DFT results

Formula & experiment & Method & Calculated energy band gap [eV] \\
\hline
alpha-BaCu2S2 & band gap 2.3 eV (α) & r²SCAN+rVV10 & 1.3 \\